First-principles data

Q: What does PET-OMAD-S (machine-learned potential) give for SrCaMg4Sb4 in C2/m?
A: The V/N is 29 Å3/atom.

Q: What does DFT (LDA) give for Li4HI3 in Pm-3m?
A: The transverse wave speed cT in a polycrystalline solid is 2.152 km/s and the Debye temperature from elastic wave velocities is 252.5 K.